DFT results

r2SCAN meta-GGA gives an O atom (bonded to 1 In, 1 Ga and 2 Zn; 2.90 Å from the defect) at an O vacancy holding one H (charge +1; as H on metal; the missing O was bonded to 3 In and 1 Zn; nearest metals In at 2.1 Å, In at 2.3 Å, In at 2.4 Å, Zn at 2.4 Å and Zn at 3.0 Å) in amorphous InGaZnO4 (remark: not checked against measurements; a learned potential made the glass; without the cell's charged background, about 0.2 eV higher per unit of positive charge; with the core hole its sign may differ) an initial-state O 1s binding-energy shift (relative to its element's mean in the defect-free film) of 0.44 eV and an initial-state O 1s binding-energy shift (relative to the same atom without the defect) of 0.23 eV.